DFT results

r2SCAN+rVV10 gives the reaction H2S → SH* + H* (dissociative adsorption) on clean TiN(100) (slab model with a 1.16 nm² lateral cell) (remark: its electronic state is in doubt) a net Bader charge of the reacting Ti atom at the saddle point of 1.84 e, a net Bader charge of the reacting N atom at the saddle point of -1.75 e, a net Bader charge of the reacting S atom at the saddle point of -0.37 e and a net Bader charge of the reacting H atom at the saddle point of 0.27 e.